{"compound": "rhombohedral Au3 Bi3 Sn1", "space_group": "R3̄", "method": "MACE-MPA-0 (machine-learned potential)", "c11 [GPa]": 60.67, "c12 [GPa]": 61.77, "c13 [GPa]": 41.68, "c33 [GPa]": 55.27, "c44 [GPa]": 2.05}
{"compound": "cubic C1 Sc3 Si1", "space_group": "Pm3̄m", "system": "neutral Sc monovacancy (V_Sc), 40-atom supercell, referenced to the pure elements", "method": "SevenNet-0 (machine-learned potential)", "defect formation energy [eV]": 2.02}
{"compound": "rhombohedral Ni6 V7", "space_group": "R3̄m", "system": "Fe on the vanadium site (Fe_V) (6-fold site), 1-in-28 replacement", "method": "DFT-PBEsol", "mean density of states in a window of roughly ±0.4 eV centred on EF [states/eV per atom]": 1.231}
{"compound": "Fe1 Ga1 Sc4", "system": "(010)-oriented film, thickness ≈ 12 Å, indices referred to the ordered cell, Hf substituted for the outermost Sc", "method": "DFT-PBEsol", "work function φ [eV]": 3.68}
{"compound": "triclinic Pb2 Se1 Sn1 Te2", "space_group": "P1", "system": "neutral Pb-on-Sn antisite (Pb_Sn) (next to 1 Se and 5 Te), 24-atom supercell, referenced to the pure elements", "method": "SCAN+rVV10", "remark": "doubtful: it includes the strain energy of another functional's geometry", "defect formation energy [eV]": -0.25}
{"compound": "Ca2IrRhO6", "space_group": "C2/m", "method": "vdW-DF-C09", "remark": "doubtful: it includes the strain energy of another functional's geometry", "formation energy from the elements [eV/atom]": -2.12}
{"compound": "HfTi2Zn3", "space_group": "P4/mmm", "method": "DFT-HSE06", "calculated band gap [eV]": 0.00}
{"compound": "orthorhombic B2 Ga1 Ta5", "space_group": "Fmmm", "system": "neutral Ga monovacancy (V_Ga), 32-atom supercell, referenced to the pure elements", "method": "DFT (LDA)", "remark": "doubtful: it includes the strain energy of another functional's geometry", "defect formation energy [eV]": 4.63}
{"compound": "monoclinic Al1 As3 In5 Sb3", "space_group": "Pm", "system": "Zn on the In site (Zn_In) (site 4 of 5), 1-in-10 replacement", "method": "N12", "ΔE_sub [eV]": 0.40}
{"compound": "rhombohedral iron(III) oxide", "space_group": "R3̄c", "expt.": "saturation moment per atom 0.002 μB (α (hematite), in a saturating field, along perpendicular to [111], weak ferromagnetic moment of canted antiferromagnet)", "method": "BEEF-vdW", "remark": "doubtful: the run may have ended in a false, metastable or unconverged electronic or spin state", "net magnetic moment μ [μB/atom]": 0.40}
{"compound": "trigonal Bi1 Cs1 Ga1 H1", "space_group": "P3m1", "method": "DFT-PBEsol", "remark": "without LO-TO splitting", "highest optical phonon frequency at Γ [cm⁻¹]": 1552}
{"compound": "orthorhombic strontium orthostannate", "space_group": "Fddd", "method": "DFT-PBEsol", "mean atomic volume [Å³/atom]": 17.4}
{"compound": "FeCo2NiPd", "space_group": "P-1", "method": "DFT-r2SCAN", "net magnetic moment μ [μB/atom]": 1.51}
{"compound": "rhombohedral Cr1 Rb1 Se2", "space_group": "R3m", "method": "DFT (LDA)", "largest atomic spin magnetic moment [μ_B]": 3.235}
{"compound": "Ru2 Si1 W1", "system": "(110)-oriented film, thickness ≈ 8 Å, indices referred to the ordered cell, Co substituted for the outermost Ru", "method": "optPBE-vdW", "mean density of states in a window of roughly ±0.2 eV centred on EF [states/eV per atom]": 0.736}
{"compound": "tetragonal Ir1 Mg1 Sc2", "space_group": "P4/mmm", "method": "PET-OMAD-S (machine-learned potential)", "remark": "doubtful: it relaxed to a cell whose proportions differ from the given one's by over 8%", "lowest optical phonon frequency at Γ (imaginary shown as negative) [cm⁻¹]": 137.7}